First-principles data

The (11-20) surface of AuBi2Sb in R-3m (10.7 Å film) was studied in optB86b-vdW (remark: doubtful: it includes the strain energy of another functional's geometry), where its surface energy equals 0.61 J/m².

the Co1 P1 Se1(001) surface in Pbca, #61 (16.6 Å film) was studied in r2SCAN+rVV10, where its ionization potential equals 5.10 eV.